Calculated properties

Within PBEsol, HfIrCoAl intermetallic (space group F-43m) (remark: without LO-TO splitting) is found to have a top optical phonon of 283 cm⁻¹.
Within PBEsol, a neutral missing S atom (VS) (site 3 of 3) in Ba<sub>6</sub>S<sub>5</sub>Te (space group C2/m) (36-atom supercell) (remark: doubtful: the moment doesn't fit the electron count, so bands are partly filled on this k-mesh) is found to have a net spin moment of the cell of 1.205 μB and a largest spin moment on one atom of 0.037 μB.
Within r²SCAN+D3(BJ), S at the As position (SAs) (site 1 of 3) in Ga<sub>7</sub>BAs<sub>4</sub>Sb<sub>4</sub> (space group Amm2) (1 out of 8) is found to have a substitution energy of 0.30 eV.
Within r2SCAN, HfNb<sub>2</sub>AlC<sub>2</sub> (hafnium niobium aluminum carbide) (space group P6<sub>3</sub>/mmc) is found to have a lattice constant a of 3.164 Å and a lattice constant c of 19.22 Å.
Within PBEsol, Ta at the Y position (TaY) in Y<sub>2</sub>Pd<sub>4</sub>InGe<sub>3</sub> (yttrium palladium indium germanide) (space group C222) (1 out of 6) is found to have a substitution energy of 2.95 eV.
HfMo11Ge4 (space group Cc) (far pair) was studied in PET-OMAD-S (machine-learned potential), where its interaction energy of the pair (negative for attraction) equals -0.028 eV.
Within LDA, a (11-20) slab of UHg<sub>2</sub> intermetallic (space group P6/mmm) (d<sub>slab</sub> = 5.1 Å) is found to have a computed band gap of 0.00 eV.
Ga substituting for Sn in SnSSe (space group P63mc) (1 in 8) was studied in r²SCAN+D3(BJ), where its lattice constant a equals 3.700 Å, its lattice constant c equals 12.24 Å, its mean distance from the doped site to its 6 nearest neighbours equals 2.576 Å and its change in volume per atom equals -1.567 %.